Calculated properties

monoclinic potassium vanadium molybdenum oxide (KVMo2O8) (C2/c, No. 15) was studied in r2SCAN+U, where its CBM effective mass equals 4.70 m0.